* w-aluminium nitride, substitutional sodium on the aluminum site (NaAl), charge +1, spin 3/2, about C3v symmetry, nucleus: Al with 4 N at 1.87 to 1.88 Å, 1.88 Å from the atom with the most spin, mean of 6 alike: r²SCAN on HSE06 geometries ²⁷Al nuclear quadrupole coupling constant (NQCC) 3.25 MHz, Voronoi atomic spin population ρ -0.004 electrons
* α-aluminum(III) oxide, zirconium–germanium complex (ZrAl–GeAl), charge -1, spin 1/2, about C3 symmetry, nucleus: Al with 6 O at 1.85 to 1.98 Å, 4.75 Å from the atom with the most spin, mean of 3 alike: r²SCAN on HSE06 geometries ²⁷Al nuclear quadrupole coupling constant (NQCC) 2.19 MHz, Voronoi atomic spin population ρ 0.001 electrons